Simulation summary

crystal & symmetry & method & result \\
\hline
TlAc(SeO3)2 & R-3 & r2SCAN & calculated electronic band gap 4.03 eV \\
PbTcO3 & Fd-3m & r2SCAN & d ln M/d ln V 0.03; B 162 GPa \\
Sc2HfGa2 & P4/mbm & r2SCAN & Fermi-level density of states g(EF) in the presence of SOC 0.85 per eV per atom \\
KSmHP3O10 & P-1 & r2SCAN & electron effective mass at 11° from the c axis 0.51 mₑ; me* at 12° from b 0.54 mₑ; electron effective mass at 11° from the normal to the bc plane 0.61 mₑ \\